Calculated properties

crystal & space group & theory & result \\
\hline
MnGeO$_{4}$ & P2/c & r2SCAN & phonon mean free path at 50% cumulative lattice thermal conductivity at room temperature (BTE, r2SCAN) 100.0 nm; four-phonon contribution to the total scattering rate of heat-carrying phonons at room temperature (BTE, r2SCAN) 1.8 % \\
Pt$_{2}$Hg & P-3m1 & optB86b-vdW & atomic volume 16.9 Å³ per atom \\